Calculated properties

We ran LDA on InBNAs (space group P3m1) (constrained to the InBNP lattice) and found that its near-Fermi-level density of states (DOS, window half-width ≈ 0.2 eV) is 0.380 states/eV per atom.
We ran HSE06@PBE on a nanosheet of WS2 (constrained to the WSe2 lattice) and found that its calculated bandgap is 1.37 eV.
We ran HSE06@PBE on Ba2ZrPbO6 (space group P4/mmm) and found that its calculated direct gap Eg,dir is 1.843 eV.
We ran rev-vdW-DF2 on CrMnCl6 (space group R3) and found that its total magnetic moment per atom is 0.12 μ_B/atom.
We ran PBEsol on fluorite-type PtSn2 and found that its near-Fermi-level density of states (DOS, window half-width ≈ 0.2 eV) is 0.347 states/eV per atom, its ⟨vF⟩ is 8.810 10⁵ m/s, its arithmetic mean of the Voigt and Reuss shear moduli is 26.91 GPa, its E_VRH is 74.46 GPa, its c11 is 149.9 GPa and its c12 is 84.67 GPa.
We ran r2SCAN on YScO3 (space group R32) (remark: without LO-TO splitting) and found that its top zone-centre optical mode is 612 1/cm.
We ran PBE on HfVSi4 (space group Amm2) (at a pressure of 20 GPa) and found that its lattice parameter a is 3.519 Å, its cell length b is 3.455 Å, its lattice parameter c is 12.97 Å, its crystal density is 7.198 g/cc, its mean distance to the closest neighbouring atom is 2.451 Å and its minimum first-shell distance around V is 2.495 Å.
We ran LDA on Ti2SeS (space group Pmm2) (biaxial ε∥ = +1.2%, (010) plane) and found that its E(ε) − E(0) is 3.912 meV per atom and its ⟨σ∥⟩ (tension positive) is 3.678 GPa.
We ran r2SCAN on MgRh4O8 (space group R3m) and found that its near-Fermi-level density of states (DOS, window half-width ≈ 0.4 eV) is 0.503 states/eV per atom.
We ran PBE on Ni2GeSi (space group Pmn2_1) (biaxial ε∥ = -2%, (010) plane) and found that its lattice parameter a is 3.335 Å, its cell length b is 5.448 Å, its lattice parameter c is 5.617 Å, its crystal density is 7.097 g/cc, its mean distance to the closest neighbouring atom is 2.321 Å and its minimum first-shell distance around Ge is 2.369 Å.
When SbVC2 (space group P6_3mc) is calculated with revPBE, the near-Fermi-level density of states (DOS, window half-width ≈ 0.2 eV) is 0.586 states/eV per atom.
When Sn3MoSe6Te2 (space group Pm) is calculated with rev-vdW-DF2, the crystal density is 6.246 g/cc, the mean distance to the closest neighbouring atom is 2.696 Å, the lattice parameter a is 6.913 Å, the cell length b is 3.754 Å, the lattice parameter c is 12.31 Å and the interaxial angle β in the conventional cell is 100.6 °.
When Sb4S3Te3 (space group P2/m) is calculated with PBE+D3(BJ), the compression modulus is 37 GPa.
We ran PBEsol on TiCoCu2 (space group P4mm) (at a pressure of 1.5 GPa) and found that its lattice parameter a is 3.029 Å, its lattice parameter c is 5.233 Å, its crystal density is 8.088 g/cc, its mean distance to the closest neighbouring atom is 2.443 Å, its minimum first-shell distance around Cu is 2.447 Å and its longest Cu bond length in the first coordination shell is 3.029 Å.
We ran r2SCAN+D3(BJ) on Re2S3Se (space group P3m1) (at a pressure of 1.5 GPa) and found that its V/N is 17.8 Å3/atom.
We ran r2SCAN on cubic RbGeBr3 (space group Pm-3m) and found that its harmonic mean of the directional hole effective masses is 0.049 m₀.